Compound	Space group	Case	Theory	Remark	Result
Hf2Ta4V7	R-3m	-	r2SCAN	-	average volume per atom 16.1 Å³ per atom
rhombohedral Ca2Sc3N4	No. 166	-	PBEsol	-	shear modulus 36 GPa; E-modulus 96 GPa
hexagonal TlTiS2	No. 194	(0001) surface plane	r2SCAN	-	surface energy 0.12 J/m2
monoclinic FeCoGe2	No. 4	-	r2SCAN	-	K_0 143 GPa
NbSiTe	P4/nmm	-	r2SCAN+D4	-	formation energy -0.57 eV/atom
orthorhombic lithium digermanate (Li2Ge2O5)	No. 44	temperature: 300	Boltzmann equation in PET-MAD, on a structure that the potential relaxed and DFT didn't	-	relative coherence contribution to the lattice thermal conductivity at 300 K (BTE, machine-learned potential) 0.78 %; proportion of heat-carrying phonon scattering due to 4-phonon interactions at 300 K (Peierls-Boltzmann equation, machine-learning force field) 6.3 %; phonon mean free path at 50% cumulative lattice thermal conductivity at 300 K (BTE, machine-learning potential) 55.2 nm; κ_ph(300 K) along a from Boltzmann transport with a machine-learned force field 52.78 W/(m·K); lattice thermal conductivity along the b axis at 300 K from the Boltzmann transport equation with a machine-learning potential 11.88 W/(m·K); lattice thermal conductivity κ_L in the c direction at 300 K from the phonon BTE with a machine learning interatomic potential 7.80 W/(m·K)
TlSe-type TlInS2	I4/mcm	temperature: 300	r2SCAN+rVV10	-	lattice contribution to the thermal conductivity at 300 K, maximized over direction (Boltzmann equation, r2SCAN functional) 2.15 W/(m·K); average LTC at 300 K excluding isotope scattering, from r2SCAN Boltzmann transport calculations 0.99 W/(m·K); 4ph scattering rate Γ_4ph normalised by the total rate for heat-carrying modes at 300 K (BTE with r2SCAN force constants) 36.7 %; thermal-conductivity-weighted median phonon mean free path at 300 K from r2SCAN BTE calculations 5.2 nm; lattice thermal conductivity κ_a at 300 K from r2SCAN BTE calculations 0.40 W/(m·K); b-axis κ_l at T = 300 K obtained by solving the BTE with the r²SCAN functional 0.40 W/(m·K)
rhombohedral ScNb2N2	No. 166	-	r2SCAN+D4	-	net magnetic moment μ 0.00 Bohr magnetons per atom
orthorhombic thallium phosphide (TlP)	No. 19	(103) surface plane	r2SCAN	-	surface energy 0.15 J/m2
MgIn3SnP5	P1	-	HSE06	-	theoretical bandgap energy 1.69 eV
cubic HgZn3Se4	No. 215	-	HSE06	-	theoretical bandgap energy 1.66 eV
rhombohedral AuTaO3	No. 161	-	MPB, on r2SCAN+rVV10 with the gap of HSE06	-	minimum pitch between two waveguides at 633 nm 649 nm
cubic Sc3RuN	No. 221	-	r2SCAN	-	net magnetic moment μ 0.00 Bohr magnetons per atom
HoCuO3	Pnma	-	r2SCAN+U	-	shear modulus 88 GPa; E-modulus 229 GPa
SiC2N2O6F6	P-3m1	-	r2SCAN+rVV10	-	density ρ 1.62 g/cc; formation energy with respect to competing phases 64 meV per atom; E_coh 4.71 eV/atom
monoclinic silicon telluride (Si2Te3)	No. 5	temperature: 300	Boltzmann equation in r2SCAN+rVV10	relaxed again to a volume 8% smaller than its try's	directionally averaged lattice thermal conductivity κ_L at 300 K from the r2SCAN phonon BTE 0.89 W/(m·K); smallest eigenvalue of the κ_L tensor at 300 K (r2SCAN-BTE) 0.55 W/(m·K); max-to-min anisotropy ratio of the phonon thermal conductivity at 300 K from r²SCAN BTE calculations 2.03; average phonon broadening relative to mode frequency at 300 K from the BTE with the r2SCAN functional 1.56 %; ratio of coherence conductivity κ_c to total lattice thermal conductivity κ_L at 300 K (BTE with the r2SCAN functional) 5.90 %